Formula & System & Method & Remark & Stable charge state at the Ge VBM [e] & Stable charge q with the Fermi energy at the bottom of the Ge conduction band [e] \\
\hline
Ge dangling bond (backed by two Ge and one O) with added O near the interface of GeO2 on Ge(001) & 0.8 Å into the Ge from interface 1 & HISS & one site in one model; shallow levels aren't counted; a lower structure may be missing; the passivant also bonds to other atoms; includes a wider rearrangement of the stack; its depth differs with its charge & 1 & -1 \\